First-principles data

According to SevenNet-0 (machine-learned potential), BaSrZrNbO6 (space group P4mm, No. 99) (remark: without LO-TO splitting) has an ω_max(Γ) of 641 cm^-1.

At the GGA-PBEsol level, BaSrRuO4 (space group I4mm) (-1.5% biaxial strain in the (001) plane) shows a perpendicular strain ε_⊥ along the (001) normal of 1.017 %.

According to GGA-PBEsol, Ti4IrNi3 (space group P4/mmm, No. 123) has an average volume per atom of 14 A^3/atom.

At the LDA level, ordered In0.6Ga0.4P0.6As0.4 (space group Imm2, No. 44) shows a longest As bond length in the first coordination shell of 2.578 Å.